Simulation summary

r2SCAN, against HSE06's band edges run on Be₂SnGeAs₄ (I4̄, no. 82), Fe-for-Sn substitution finished: defect's acceptor level, above the valence-band top = 0.11 eV, defect's deepest level, from the nearer band edge = 0.30 eV
r2SCAN+rVV10 run on La5Te5S2 (C2/m), (20-3) surface finished: work function = 3.98 eV
r²SCAN run on VCu₂ (P4/nmm, no. 129) finished: energy of formation = 0.01 eV/atom
r2SCAN+rVV10 run on CuZn₂AlSe₄(110) slab (I4̄2m, no. 121) finished: surface energy = 0.60 J/m2
HSE run on Zn₂GaAsN₄ (I4̄, no. 82) finished: volume = 11.4 Å³/atom
HSEsol run on Ag₄BiZn₇In₄Te₁₆ (I4̄, no. 82) finished: energy of formation = -0.38 eV/atom
r²SCAN run on Li₂Mn₄N₃ (P2₁/c, no. 14) finished: bulk modulus = 98 GPa
LDA run on HfCuSi₂ (P4/nmm, no. 129), compare: mixture finished: computed band gap in LDA = 0.00 eV
r2SCAN+rVV10 run on Hg2CdSe3 (Cc), interstitial B finished: change of the cell's net moment with one B atom added = 0.00 μB
HSE06+D3 run on Te₂SeO₇ (Pmn2₁, no. 31) finished: computed least direct gap = 4.74 eV, density = 4.94 g/cm³, energy above competing phases = 26 meV/atom; vs experiment: density = 4.82 g/cm³ (directly measured density, not X-ray)
DD-RSH-CAM with spin-orbit coupling run on NaSbSe2 (R-3m) finished: computed excess of the least direct gap over the band gap by DD-RSH-CAM = 0.21 eV
r2SCAN+rVV10 run on AuSiP (R3m, no. 160) finished: bulk modulus = 91 GPa
r²SCAN run on Sr₃PbNiO₆ (R3̄c, no. 167) finished: volume = 14.7 Å³/atom
r²SCAN run on CeCuAsH (P4/nmm, no. 129) finished: density = 7.26 g/cm³, cohesive energy = 4.14 eV/atom, states at Fermi level = 0.08 per eV per atom
r²SCAN run on Li₃BaMnN₃ (R3̄, no. 148) finished: bulk modulus = 75 GPa
r²SCAN run on perovskite Ti₃AlC finished: density = 4.19 g/cm³, energy above competing phases = -10 meV/atom, cohesive energy = 5.72 eV/atom, states at Fermi level = 0.53 per eV per atom